1. Ti2MnIr2AuAl2 (P-4m2): r²SCAN (remark: metallic, and in good metals electrons carry most of the heat) bulk over shear modulus 2.35, longitudinal sound speed 5.41 km/s, transverse sound speed 2.82 km/s, mean sound speed 3.15 km/s, Debye temperature 387 K, minimum lattice thermal conductivity 1.0 W/(m K)
2. C18H15Br2Sb (No. 43): r²SCAN+rVV10 volume 12 Å³/atom
3. HgCrSbCl6 (P312): HSE06 calculated band gap 2.1 eV
4. Ra3Sc2O5F2 (No. 139): HSE06 calculated band gap 4.8 eV